compound	theory	remark	density [g/cm³]
amorphous Co72Ta16B12	r2SCAN	a learned potential made the glass	10.7